DFT results

- interstitial H in amorphous In-Ga-Sn oxide (In:Ga:Sn = 4:1:1): DFT (r2SCAN) (remark: a learned potential made the glass; not checked against measurements; the RPA puts such levels lower in energy) standard deviation among samples of the +1/-1 charge-state transition level, taking the energetically most favourable site for each charge and only hydridic H at charge -1 0.11 eV